Formula, Symmetry, Functional, Remark, Result
SrAl2S4 (strontium thioaluminate), Cccm, HSE12, -, theoretical band gap Eg 5.3 eV
MnCo4Tl2In, Pmmm, SevenNet-l3i5 (machine-learned potential), doubtful: it relaxed to a cell whose proportions differ from the given one's by over 8%, enthalpy of formation 0.4 eV per atom
CaCu2S2, P-3m1, rev-vdW-DF2, -, V/N 17 Å^3/atom
Zr6CuSi2, P-62m, DFT-r2SCAN, -, intrinsic resistivity at 300 K 89 μΩ cm
CdHg3Se2Te2, Cmm2, WC, -, theoretical band gap Eg 0.0 eV
Rb3InP2, Ibam, HLE17, -, electron effective mass m* 0.25 m₀
Nb2Mo2CN3, P3m1, DFT-r2SCAN, -, "e-ph resistivity at 300 K (I ∥ ab) 15.50 μΩ cm; ρc (phonon-limited, 300 K) 87.50 μΩ cm; electron-phonon interaction constant lambda 0.438; electronic mean free path ℓ at 300 K 6.786 nm"
Sc2Ti3Ir, R-3m, SevenNet-0 (machine-learned potential), doubtful: it relaxed to a cell whose proportions differ from the given one's by over 8%, C44 30.04 GPa; Hill-averaged Poisson ratio 0.430; vL (polycrystal) 4.831 km/s; transverse acoustic velocity vT in polycrystalline form 1.696 km/s; Debye temperature from elastic constants 216.9 K